- α-cristobalite SiO2(101) with 4.9 single silanols per nm², band of the skeletal bend at N bonded to two C and Hf (mixed with the skeletal bend at Hf bonded to three N and two O; the lower in wavenumber of 2 such; 2 modes per cell) at the reacting site after the step O-H* + Hf(NEtMe)4 → O-Hf(NEtMe)3* + HNEtMe, 1.6 nm² cell: r2SCAN+rVV10 (remark: such values missed their lab check in r2SCAN+rVV10; the product may have lower forms; less sure, as it couples to atoms that were held) intensity-weighted average harmonic wavenumber 438 cm^-1, harmonic wavenumber with deuterium substituted for hydrogen 385 cm^-1